Simulation summary

* Sn2CGe [P6_3mc], (10-10) biaxial strain, ε = -1.2%: r2SCAN meta-GGA density of electronic states g(E) within roughly 0.2 eV on either side of the Fermi level 0.156 states/eV per atom, strain-induced change in total energy 3.215 meV per atom, average in-plane stress (σ_xx + σ_yy)/2 (tensile > 0) -1.992 GPa
* TiHfGe [P4/nmm]: HSE12 (remark: doubtful: the average over energy may be far from the value at the Fermi level itself, and can even change the other way) density of electronic states g(E) within roughly 0.2 eV on either side of the Fermi level 0.541 states/eV per atom
* MoAl [Cmcm]: r2SCAN meta-GGA density of electronic states g(E) within roughly 0.2 eV on either side of the Fermi level 0.684 states/eV per atom, average electron speed at the Fermi level 3.678 10⁵ m/s, Drude plasma energy ħω_p averaged over directions 4.510 eV, bulk resistivity × MFP, directional mean 11.10 10⁻¹⁶ Ω m²
* Sr2AuSb [R-3m], with the lattice vectors of Sr2AuAs: DFT-LDA density of electronic states g(E) within roughly 0.2 eV on either side of the Fermi level 0.371 states/eV per atom, average electron speed at the Fermi level 2.101 10⁵ m/s
* Ba2N2I [C2/c], with the lattice vectors of Ba2N2Br: r2SCAN+SOC density of electronic states g(E) within roughly 0.2 eV on either side of the Fermi level 0.429 states/eV per atom
* Mg6IrRh2 [P-3m1]: DFT (PBEsol) density of electronic states g(E) within roughly 0.2 eV on either side of the Fermi level 0.322 states/eV per atom, shear modulus (VRH average) 45.11 GPa, Hill Young's modulus E_H 115.5 GPa, elastic tensor component C11 169.8 GPa, elastic tensor component C12 68.05 GPa, elastic tensor component C13 40.10 GPa
* MgTiAu2 [P6_3/mmc], with the lattice vectors of MgScAu2: PBEsol+SOC density of electronic states g(E) within roughly 0.2 eV on either side of the Fermi level 0.742 states/eV per atom
* Fe2CoMn2Ni [P4mm]: DFT (PBEsol) (remark: doubtful) density of electronic states g(E) within roughly 0.2 eV on either side of the Fermi level 1.241 states/eV per atom, spin polarization P close to the Fermi level -26.10 %, shear modulus (VRH average) 137.6 GPa, Hill Young's modulus E_H 342.5 GPa, elastic tensor component C11 482.2 GPa, elastic tensor component C12 40.56 GPa